First-principles data

A Zn atom (bonded to 4 O at 1.93 to 2.00 Å) in amorphous In-Ga-Zn-O (In:Ga:Zn = 1:3:6) (quenched, defect-free, sample ID 8) was studied in HSE06 on r²SCAN geometries (remark: such values missed their lab check; a learned potential made the glass), where its C_Q(⁶⁷Zn) equals 12.8 MHz.